HfZrNb₂O₈ in #121 by DFT-PBE (remark: doubtful: it includes the strain energy of another functional's geometry) -> formation energy -2.91 eV/atom